Task: estimate the r²SCAN+rVV10 result for Se2Cl2 in P2_1/c.
Answer: electrons per atom (filled shells, Se 4p) 3.8, electrons per atom (filled shells, Cl 3p) 5.3 and band centre from the valence band top (filled shells, Cl 3p) -2.78 eV

Q: What does r²SCAN + spin-orbit coupling give for C13H11ClF3NO2 in P-1?
A: The valence spin splitting is 0.00 meV, the valence spin splitting coefficient α is 0.00 eV Å, the conduction spin splitting is 0.00 meV and the conduction spin splitting coefficient α is 0.00 eV Å.